Compound & Space group & Method & Remark & Result \\
\hline
Na2NiOsO6 & P21/c & DFT-HSE06 & - & size of the largest magnetic moment inside any nickel atomic sphere 1.71 μ_B \\
LaScNi2Al4 & Amm2 & DFT-r2SCAN & - & bulk elastic modulus 84 GPa \\
Tl3Tb2HoTe6 & #12 & DFT-HSE06 & 4f levels left out & calculated band-gap energy 0.94 eV \\
Ti2Pt9Ga & P4/mmm & DFT-r2SCAN & - & Fermi-level density of states g(EF) in the presence of SOC 0.37 per eV per atom \\